Computed values

Task: estimate the r2SCAN result for Zn3Au9Y in C2/m.
Answer: Au–Zn nearest-neighbor distance 2.61 Å, nearest-neighbour spacing d(Zn–Zn) 2.65 Å and Y–Au nearest-neighbor distance 3.17 Å

Task: estimate the r2SCAN result for Au2Pd8Mg in C2/m.
Answer: magnetization 0.064 T and spin polarization at EF -29 %

Task: estimate the r2SCAN+rVV10 result for Ca3Tl5Cl12 in P-62m.
Answer: free-carrier plasma frequency 1.13 eV, √⟨v_F²⟩ 2.47 ×10⁵ m/s, ρ0λ product 98.4 ×10⁻¹⁶ Ω m², minimum plasma energy ħω_p 0.64 eV, maximum Drude plasma frequency 1.73 eV and ρλ along the most favorable axis 44.0 ×10⁻¹⁶ Ω m²

Task: estimate the r2SCAN result for Ga2Sr5As in I4/mcm.
Answer: occupation n_4p per As atom 4.9 and band center ε_4p − EF of occupied As states -2.30 eV